Simulation summary

Task: estimate the r²SCAN result for antiperovskite HNa3Se.
Answer: formation enthalpy -0.85 eV atom⁻¹

Q: What does r²SCAN give for BCSc (space group P6_3/mmc, #194)?
A: The formation enthalpy is -0.66 eV atom⁻¹.